{"formula": "Mo0.933Si0.067Te2", "sg": "No. 194", "case": "random-alloy phase", "xc": "r2SCAN+rVV10", "volume per atom [Å³ per atom]": 25.8}
{"formula": "Pt0.25Ni0.75Te2", "sg": "No. 164", "case": "random-alloy phase", "xc": "r2SCAN+rVV10", "volume per atom [Å³ per atom]": 23.3}